## Sc-Ti-Rh compound ScTi3Rh4 (No. 123)
DFT-r2SCAN results
elastic constant (C11): 243 GPa
elastic constant (C12): 146 GPa
elastic constant (C13): 163 GPa
elastic constant (C33): 222 GPa
elastic constant (C44): 54.8 GPa
elastic constant (C66): 66.0 GPa

## lanthanum indium oxide (La3In5O12) (No. 230)
DFT-r2SCAN results
electron density of states mass: 0.33 m_e
effective density of conduction states at 300 K: 4.8e+18 per cm³
distance to the next conduction band: 1.83 eV
hole mass: 7.8 m_e
hole density of states mass: 14 m_e
effective density of valence states at 300 K: 1.3e+21 per cm³

## KBi3O4I2 (Amm2)
DFT-r2SCAN results
calculated band gap: 2.22 eV

## titanium manganese germanide (Ti3Mn2Ge3) (No. 193)
DFT-r2SCAN results
nearest neighbours (Ti–Ge): 2.56 Å
nearest neighbours (Mn–Mn): 2.57 Å